Calculations on Ga2MoTi3 [P4/mmm, #123] with r2SCAN yield a density of states within about 0.2 eV of the Fermi energy of 0.533 states/eV per atom.